Computed values

When PdNiGeSi [Pmc2_1] (+2.4% uniaxial strain along [100]) is calculated with DFT-PBE, the density of states within about 0.2 eV of the Fermi level is 0.240 states/eV per atom. When PbSi2CGe2 [Cm] is calculated with DFT-r2SCAN (remark: doubtful), the density of states within about 0.2 eV of the Fermi level is 0.307 states/eV per atom. When IrNiGe2 [P2_1/m] is calculated with DFT (LDA), the density of states within about 0.2 eV of the Fermi level is 0.282 states/eV per atom. Experiment gives ZrFe2 (Fd-3m) an ordered moment of 1.56 μB (MgCu2 type, for Fe). We ran DFT-PBEsol on C15 ZrFe2 [Fd-3m] and found that its density of states within about 0.2 eV of the Fermi level is 0.854 states/eV per atom, its spin polarisation near the Fermi level is -14.40 % and its largest spin moment on one atom is 1.739 μB. When YRe2SiC [Cmcm] (+2% biaxial strain in the (001) plane, other dimensions held) is calculated with DFT-PBE, the density of states within about 0.2 eV of the Fermi level is 0.486 states/eV per atom and the mean in-plane stress, positive in tension is 8.455 GPa. When WMoRu2Co4 [Amm2] (+1% biaxial strain in the (001) plane) is calculated with DFT-PBEsol, the density of states within about 0.2 eV of the Fermi level is 0.827 states/eV per atom, the energy relative to the unstrained cell is 4.482 meV/atom and the mean in-plane stress, positive in tension is 6.012 GPa. We ran DFT-PBE on Sn2HfRuO6 [Fm-3m] (on the lattice of Pb2HfRuO6) and found that its density of states within about 0.2 eV of the Fermi level is 0.626 states/eV per atom. We ran DFT-PBE on Ga5PAs2Sb2 [R3m] (at 4.5 GPa) (remark: doubtful) and found that its density of states within about 0.2 eV of the Fermi level is 0.024 states/eV per atom. When rutile VO2 [P42/mnm] is calculated with PW91, the density of states within about 0.2 eV of the Fermi level is 0.507 states/eV per atom, the spin polarisation near the Fermi level is 99.62 % and the largest spin moment on one atom is 1.066 μB. When NiAuSn8 [C222] is calculated with PW91, the density of states within about 0.2 eV of the Fermi level is 0.437 states/eV per atom. When gray antimony (Sb) (-1.5% uniaxial strain along [1-100]) is calculated with DFT-r2SCAN (remark: doubtful), the density of states within about 0.2 eV of the Fermi level is 0.067 states/eV per atom. We ran DFT-r2SCAN on Sc2C [P-3m1] and found that its density of states within about 0.2 eV of the Fermi level is 0.753 states/eV per atom and its mean Fermi velocity is 2.239 10⁵ m/s.